DFT results

PET-OMAD-S (machine-learned potential) gives Cu2SiSe3 [Cmc2_1, #36] a ΘD (elastic) of 285.8 K.

HSE06 gives La2Ir2Al3 [C2/m] a ΘD (elastic) of 273.3 K.

LDA gives BaMgAsH [P4/nmm] a ΘD (elastic) of 288.1 K.

PBEsol gives Zr3RhN [Cmcm, #63] a ΘD (elastic) of 409.1 K.

r2SCAN predicts that Sc6Ru5 [Immm, #71] has a ΘD (elastic) of 302.1 K.

optB88-vdW gives CsRbSr2Sb2 [P4mm, #99] a ΘD (elastic) of 123.8 K.

PBEsol gives Mg2Ir3Zn3 [Amm2, #38] a ΘD (elastic) of 319.5 K.

HSE06 gives yttrium scandate [Pmn2_1, #31] a ΘD (elastic) of 483.2 K.

r2SCAN gives Ta2CoSi2 [Immm] a ΘD (elastic) of 492.8 K.

PBEsol gives CaGa2SiN4 [I-42m, #121] a ΘD (elastic) of 564.2 K.

optPBE-vdW gives CuAgGa4As2Te4 [C222] a ΘD (elastic) of 216.4 K.

PBEsol predicts that strontium zinc oxide [P3_121, #152] has a ΘD (elastic) of 331.8 K.

PET-MAD-S 1.6+D3(BJ) (machine-learned potential) gives Ba3Sr3Ta2N6 [Pm, #6] a ΘD (elastic) of 228.2 K.

SevenNet-l3i5 (machine-learned potential) gives Pd4Pt4Sn [I4/mmm] a ΘD (elastic) of 227.5 K.

PBEsol gives Ba2Rh [P-3m1, #164] a ΘD (elastic) of 95.36 K.

PET-MAD-S 1.6 (machine-learned potential) gives Ta4GaTe3SeS4 [R3m, #160] a ΘD (elastic) of 187.6 K.